Calculations on orthorhombic CuNiY (Pmma, no. 51) with r2SCAN+rVV10 yield a volume of 17 Å^3/atom.

With PBEsol, we obtain for tetragonal Fe4GaHf5 (P4/mmm, no. 123) (remark: without LO-TO splitting) a highest phonon wavenumber at q = 0 (without LO–TO splitting) of 236 cm^-1.

Calculations on monoclinic AlCu11 (C2/m, no. 12) with r2SCAN+rVV10 yield a ΔEf of -0.1 eV per atom.

Calculations on orthorhombic Se3Ti (Cmcm, no. 63) ((010) biaxial strain, ε∥ = +2.4%, ε⊥ = 0) with r2SCAN+D3(BJ) yield a mean nearest-neighbour distance of 2.460 angstrom, a minimum first-shell distance around Se of 2.317 angstrom and a longest Se–neighbour distance in the first coordination sphere of 3.120 angstrom.